compound  case  theory  remark  highest occupied level relative to that of the polar Pca2_1 phase, aligned at the anions [eV]  CBM position referenced to the CBM of the polar Pca21 phase, using anion alignment [eV]
monoclinic (P21/c) HfO2 with La on 6.25% of the cation sites and compensating vacancies on 1.56% of the O sites, with the dopants filling adjacent cation planes in turn, normal to the polar phase's c axis  stress-free, Hf30La2O63 cell  HSE06 on r²SCAN+rVV10 geometries  not checked against measurements  0.02  0.25
P21/c HfO2 with 6.25% of the cations replaced by Sm, charge-balanced by O vacancies at 1.56% site concentration  unstressed, disorder represented by a single Hf30Sm2O63 quasirandom cell  HSE06 on r²SCAN+rVV10 geometries  not checked against measurements; 4f levels left out  0.05  0.63